Computed values

Q: What does transition-state theory on r²SCAN+rVV10 (no better than guessing on published processes) give for the initial uptake of GeCl4 with no inhibitor on Si(100)-(2×1), with one Cl on each dimer atom versus amorphous SiO2 with 4.1 OH per nm² (precursor at 10 Pa) (remark: this method missed its lab check on sticking probabilities; first steps on ideal surfaces, not a film's selectivity; one patch of a glass that a learned potential made; the limits are for a further step that takes 1 s or no time; the reference surface relaxed to a lower form; the slab has a lower form; this approach missed its lab check on selectivity; uptake on Cl-terminated Si may be too high; uptake on SiO2 may be too high)?
A: The lower bound for the base-10 logarithm of the ratio of uptake rates on Cl-passivated Si versus SiO2 at 400 °C is -19.5, the lower bound for the base-10 logarithm of the ratio of uptake rates on Cl-passivated Si versus SiO2 at 500 °C is -18.6, the lower bound for the base-10 logarithm of the ratio of uptake rates on Cl-passivated Si versus SiO2 at 600 °C is -17.8, the log10 uptake rate ratio (Cl-terminated Si/SiO2, 400 °C, upper bound) is -11.2, the log10 uptake rate ratio (Cl-terminated Si/SiO2, 500 °C, upper bound) is -9.6 and the log10 uptake rate ratio (Cl-terminated Si/SiO2, 600 °C, upper bound) is -8.4.